DFT results

* otherwise hydrogen-covered silicon (110) face, band of the antisymmetric Ga-C stretch of CH3 bonded to Ga (one mode per cell) at the reacting site after the step Ga(CH3)3(g) → Ga(CH3)2* + CH3* (at two bonded surface atoms (bare Si and bare Si)), 1.3 nm² cell: PBEsol (remark: not checked against measurements; the product may have lower forms; rough, from few k-points) infrared intensity (per cell, summed over both in-plane directions) 53 km/mol
* α-cristobalite SiO2(101) with 4.9 single silanols per nm², band of the Si-O stretch of OH bonded to Si (mixed with the bend of OH bonded to Si; motion of the slab's own bonds; 9 modes per cell) at the reacting site before the step O-H* + Si(nPr)(OMe)3 → O-Si(nPr)(OMe)2* + MeOH, 1.6 nm² cell: PBEsol (remark: not checked against measurements; rough, from few k-points) infrared intensity (per cell, summed over both in-plane directions) 1100 km/mol
* β-Si3N4(0001) with surface densities of 6.0 nm⁻² for NH2 and 6.0 nm⁻² for NH, band of the twist of NH2 bonded to Hf and Si (mixed with the wag of NH2 bonded to Hf and Si; the higher in wavenumber of 2 such; one mode per cell) at the reacting site before the step N-HfCl2(NH2)* + NH3 → N-HfCl(NH2)2* + HCl (earlier: HfCl4 binds at N-H and loses Cl as HCl, then NH3 replaces the grafted group's Cl with NH2, releasing HCl), 1.5 nm² cell: r²SCAN+rVV10 (remark: not checked against measurements) infrared intensity (per cell, field normal to the surface) 22 km/mol